Simulation summary

compound	symmetry	system	theory	remark	lowest optical phonon frequency at Γ (imaginary shown as negative) [cm^-1]
cubic perovskite KNiF₃	-	+0.8% equibiaxial strain in (001)	PBEsol	doubtful	136.7
HfMo3N4	P2/m	-	PBE	-	-106.1
BSb	P6̄m2, hexagonal	-	rev-vdW-DF2	-	-167.4
TiSiO₄	Cmmm, orthorhombic	[100] axis strained uniaxially by -2.25%	PBE	-	136.7
Ga₄Te₂SeS	Pm, monoclinic	-	PBE+D3(BJ)	-	50.23
Ba₂TiNbO₆	P4/mmm, tetragonal	at a pressure of 2.5 GPa	PBEsol	-	101.3
spinel Ni₃O₄	-	+2% equibiaxial strain in (001)	PBEsol	-	165.2
Bi2Te3	-	sheet	PBEsol	-	38.94
Mg₂AsCl	R3m, rhombohedral	at a pressure of 2 GPa	PBE	-	60.32
Mg₂HgS₂Se	Cm, monoclinic	-	r2SCAN	-	39.99
L10 NiCu	P4/mmm, tetragonal	+4.5% equibiaxial strain in (100)	r2SCAN	-	165.5
GaSe	-	atomically thin sheet, ε_biax = +2% in plane	LDA	-	54.47